Compound, Case, Functional, Remark, Quadrupole coupling C_Q of ⁷¹Ga [MHz], Field-gradient asymmetry η
underdense amorphous InGaZnO₄ of density 4.75 g/cm³, "Ga atom (bonded to 4 O; 3.98 Å from the defect) at an O vacancy (charge +2; the missing O was bonded to 1 In, 1 Ga and 1 Zn; nearest metals In at 2.3 Å, Zn at 2.4 Å, Ga at 2.7 Å, Zn at 2.9 Å and Zn at 3.5 Å)", DFT (r2SCAN), such values missed their lab check; a learned potential made the glass; includes a lasting rearrangement of the glass, -17.3, 0.22